Task: estimate the TPSS result for Cs2K2ZrSe4 [C222, no. 21] (remark: doubtful: it includes the strain energy of another functional's geometry).
Answer: E_f -1.32 eV/atom

Q: What does TM give for Ge3Sn4 [P-3m1] (remark: doubtful: it includes the strain energy of another functional's geometry)?
A: The E_f is 0.08 eV/atom.

Q: What does vdW-DF2 give for TiMoCo6 [Fm-3m]?
A: The E_f is -0.17 eV/atom.

Q: What does LDA give for C32H26P2O4 [P-1] (remark: doubtful: it includes the strain energy of another functional's geometry)?
A: The E_f is -0.15 eV/atom.

Q: What does SevenNet-0 (machine-learned potential) give for Sr2HfSnS6 [P4mm]?
A: The E_f is -1.33 eV/atom.

Task: estimate the LDA result for Te2As2Se [R-3m, no. 166] (remark: doubtful: it includes the strain energy of another functional's geometry).
Answer: E_f -0.08 eV/atom

Task: estimate the r2SCAN+D3(BJ) result for Nb2CSTe [P3m1, no. 156].
Answer: E_f -0.88 eV/atom

Task: estimate the PBEsol result for CrWNi10 [Cm].
Answer: E_f 0.00 eV/atom